Calculated properties

1. Al2Pt2MgCa (space group P-3m1), Zn replacing Al, 1/12 substitution: DFT-PBEsol substitution energy 0.59 eV
2. Al5PtCo2Ir2 (space group P-1), Si replacing Al (next to 6 Al, 3 Co, 4 Ir and 1 Pt), 1/15 substitution: hybrid DFT (HSE06) substitution energy 0.68 eV
3. A15 IrCr3, Pt replacing Ir, 1/8 substitution: DFT (r2SCAN) substitution energy 0.28 eV
4. BiLaLi2Se4 (space group P2/m), Sb replacing Se (next to 2 Bi, 1 La and 3 Li), 1/16 substitution: PET-OMat-S (machine-learned potential) substitution energy 2.08 eV
5. V5Si3 (space group P6_3/mcm), Nb replacing vanadium (15-fold site), 1/20 substitution: PET-OMat-S (machine-learned potential) substitution energy -0.23 eV
6. Zr5CuSb3 (space group P63/mcm), Hf substituting for Zr (8-fold site), 1 in 20: DFT (r2SCAN) substitution energy 0.43 eV
7. Zn2AgMg4Sr (space group R-3m), Cd replacing Ag, 1/4 substitution: hybrid DFT (HSE06) substitution energy 0.24 eV
8. tetragonal YC2, W replacing Y, 1/16 substitution: WC (remark: doubtful: it includes the strain energy of another functional's geometry) substitution energy 4.16 eV
9. lithium niobite (NbLiO2), Ca replacing Nb, 1/8 substitution: r2SCAN-L (remark: doubtful: it includes the strain energy of another functional's geometry) substitution energy 1.98 eV
10. Ti2HfGeO8 (space group Immm), P replacing O (next to 1 Hf and 2 Ti), 1/32 substitution: DFT (r2SCAN) (remark: doubtful: two programs disagree under PBEsol) substitution energy 7.56 eV
11. Sn2ZrSe6 (space group P-3m1), P replacing Se (site 3 of 3), 1/24 substitution: rev-vdW-DF2 (remark: doubtful: it includes the strain energy of another functional's geometry) substitution energy 1.72 eV
12. PtMg11Sr (space group C2/m), La replacing Sr, 1/4 substitution: DFT (r2SCAN) substitution energy -0.48 eV
13. IrB (space group P-6m2), Cl replacing B, 1/18 substitution: DFT (r2SCAN) substitution energy 3.63 eV
14. ordered In0.75Al0.25As0.5Sb0.5 (space group Pmm2), Si replacing As (next to 4 In), 1/8 substitution: hybrid DFT (HSE06) (remark: doubtful: it includes the strain energy of another functional's geometry) substitution energy 1.74 eV
15. ScAsS3 (space group Pnma), Sn replacing As, 1/8 substitution: r2SCAN+D3(BJ) substitution energy -0.44 eV
16. ZnHf2C (space group P6_3/mmc), P replacing C, 1/8 substitution: r2SCAN+SOC (remark: doubtful: it includes the strain energy of another functional's geometry) substitution energy 0.64 eV
17. AuInBaGe2 (space group I4mm), Ga replacing Ge, 1/10 substitution: DFT-PBEsol substitution energy -0.05 eV
18. ordered MgSn0.5Si0.5P2 (space group I-4), Ge replacing Sn, 1/8 substitution: MACE-MPA-0 (machine-learned potential) substitution energy 0.15 eV
19. HfTiRh6 (space group P4/mmm), Mn substituting for Hf, 1 in 4: DFT-PBEsol substitution energy 2.60 eV
20. CuBa2O3 (space group Immm), N replacing O (next to 2 Cu), 1/15 substitution: DFT-PBEsol substitution energy 4.15 eV
21. Bi2La3S (space group P-3m1), Se replacing S, 1/4 substitution: DFT (r2SCAN) substitution energy 0.18 eV
22. SnPdAu2 (space group I-4m2), Cd replacing Pd, 1/8 substitution: hybrid DFT (HSE06) substitution energy 0.63 eV
23. CaMgYZn (space group F-43m), Cu substituting for Zn, 1 in 8: r2SCAN+SOC substitution energy 0.68 eV
24. Ti3GaC (space group R-3m), Ge substituting for Ga, 1 in 7: DFT-PBEsol substitution energy -0.02 eV